ZrHfS$_3$Te in No. 156, -1% equibiaxial strain in (0001); r2SCAN+rVV10; volume 24.6 Å³ per atom
Si$_2$Te in No. 63, at p = 8 GPa; optB88-vdW; volume 22.8 Å³ per atom
CdHg$_3$Te$_3$Se in No. 8; Stillinger-Weber (force field); volume 32.3 Å³ per atom
Ga3NPAs in Cm; BEEF-vdW; volume 18.5 Å³ per atom